Calculations on K2U2NpS6 in C2/m, no. 12 with hybrid DFT (HSE06) yield a computed band gap of 0.42 eV.